DFT results

TiPtAl2 (space group Cmcm); DFT (r2SCAN); computed E_gap 0.00 eV
TlInSnS4 (space group P2/m, no. 10); r2SCAN+rVV10; mass per unit volume 5.07 g/cm³; energy above the convex hull of competing phases 3 meV atom⁻¹; E_coh 3.60 eV atom⁻¹
BeSiAsP (space group Cc); DFT (r2SCAN); average volume per atom 17.8 Å³/atom
KYbMn2O6 (space group Cmmm, no. 65); DFT (r2SCAN); average volume per atom 10.4 Å³/atom